DFT results

Formula, Symmetry, System, Functional, Remark, Result, measured
CrB-type calcium monosilicide, Cmcm, -, BEEF-vdW, -, "density of states within about 0.2 eV of the Fermi level 0.434 states/eV per atom; mean Fermi velocity 3.586 10⁵ m/s; Drude plasma energy (mean over directions) 2.746 eV; resistivity times mean free path, ρλ (mean over directions) 28.98 10⁻¹⁶ Ω m²", -
Rh₂PtCu₃, Pm, -, r²SCAN+SOC, -, density of states within about 0.4 eV of the Fermi level 1.025 states/eV per atom, -
Rb₂PdSe₂, Immm, -, DFT-r2SCAN, without LO-TO splitting, highest zone-center phonon frequency 229 cm⁻¹, -
ilmenite-type magnesium metasilicate, -, uniaxial [11̄00] strain of -0.75%, DFT-PBEsol, -, static dielectric constant 9.6, "unstrained MgSiO3 (enstatite, Pbca): static permittivity 8.23 (natural mineral)"
MgPb₂Se₃, P3̄m1, -1.2% isotropic strain within the (0001) plane, DFT-r2SCAN, -, volume 26.1 Å³ per atom, -
Tl₂HSI, P4mm, -, DFT-r2SCAN, -, volume 30.0 Å³ per atom, -
TiMoAl₂, Imm2, -, r²SCAN+D3(BJ)-ATM, -, volume 15.3 Å³ per atom, -
Hg₂Zn₃S₂Te₃, Imm2, -, DFT-HSE06, -, volume 27.5 Å³ per atom, -
TaRuRhAl, I4̄m2, -, vdW-DF3-opt2, -, calculated band gap 0.00 eV, -
GaAl₆P₃As₄, C2/m, -, DFT-PBEsol, without LO-TO splitting, highest zone-center phonon frequency 313 cm⁻¹, -
Hf3TaCN3, Pmm2, -, DFT-PBEsol, without LO-TO splitting, highest zone-center phonon frequency 646 cm⁻¹, -
Nb₂Cu₃, Immm, -, DFT-PBEsol, -, elastic Debye temperature 290.7 K, -
Hf₂Rh, P3̄m1, -, DFT-HSE06, -, calculated band gap 0.00 eV, "Hf2Rh (Ti2Ni type, Fd-3m): band gap 0 eV (a metal, no gap)"
Al₂RuPd, Fm3̄m, -, WC, doubtful, mean Fermi velocity 5.140 10⁵ m/s, -
Sc₂S₂O₆ClF, Pm, -, DFT-r2SCAN, -, lowest optical phonon at the zone centre (negative if imaginary) 70.47 cm⁻¹; mean electronic relative permittivity 3.027; long-wavelength refractive index (mean over directions) 1.740, -
Sc₄SnC₂Sb, P6̄m2, -, HSE12s, -, volume 18.0 Å³ per atom, -
HfZr₃C₄, Pm3̄m, at the lattice parameters of HfNb₃C₄, DFT-r2SCAN, -, electron-phonon coupling constant λ 0.144; electrons' mean free path at 300 K 32.92 nm, -
NaY₂AgSe₄, P2/m, under an applied pressure of 2 GPa, DFT-r2SCAN, -, volume 23.9 Å³ per atom, -
AgCu6Ge, P-6m2, -, MACE-MPA-0 (machine-learned potential), -, lowest optical phonon at the zone centre (negative if imaginary) 82.21 cm⁻¹, -
Pt3Cu, I4/mmm, -, DFT-PBEsol, -, resistivity from phonons at 300 K (in the basal plane) 18.21 μΩ cm; resistivity from phonons at 300 K (along c) 27.48 μΩ cm; electron-phonon coupling constant λ 0.458; electrons' mean free path at 300 K 5.487 nm, -
TiV₂CN₂, P3̄m1, -, DFT-PBEsol, -, volume 8.8 Å³ per atom, -
Ga2AlSb2As, Imm2, -, DFT-PBEsol, -, volume 26.7 Å³ per atom, -
Ti₃WAl₂, P4/mmm, -, optB86b-vdW, -, calculated band gap 0.00 eV, -
La₂SSe₂, Immm, -, DFT-PBEsol, without LO-TO splitting, highest zone-center phonon frequency 223 cm⁻¹, -